harmonic transition-state theory on rev-vdW-DF2 gives H2(ads) → 2 H(ads) on Mo(110) covered with 3.6 PF3 nm⁻² (1.12 nm² cell) (remark: this method missed its lab check on clean surfaces' barriers) a log10 of the backward rate constant in s⁻¹ (300 °C, per site at unit coverages) of 4.9.

harmonic transition-state theory on RPBE//rev-vdW-DF2 gives O transfer from adsorbed HCOOH to the surface, leaving adsorbed CHOH, on Ru(0001) already bearing 1.9 MeCp ligands per square nanometer (1.59 nm² cell) (remark: an adsorbed state may be short-lived) a log10 of the backward rate constant in s⁻¹ (300 °C, per site at unit coverages) of 3.3.

harmonic transition-state theory on rev-vdW-DF2 predicts that the reaction Rh(cyclo[CH2CHCHCHCHCH])(EtCp)* → Rh(EtCp)* + cyclo[CH2CHCHCHCHCH]* on Rh(100) (remark: this method missed its lab check on barriers; the barrier may be far too high, as the path may not begin at the reactant's lowest pose) has a log10 of the backward rate constant in s⁻¹ (300 °C, per site at unit coverages) of 6.6.